r²SCAN gives triclinic Cr1 O8 Pa2 (P-1, No. 2) an energy cost of O<sub>2</sub> loss of 0.02 eV per molecule and a first-step weight loss due to O<sub>2</sub> release of 1.5 %.
r²SCAN+rVV10 gives a monoclinic Sc5 Se4 Te4(001) slab (C2/m, No. 12) a surface energy σ of 0.3 J/m².